Simulation summary

Task: estimate the PBEsol result for CdVBiO6 in #2.
Answer: hole effective mass (harmonic mean over directions) 1.456 m_0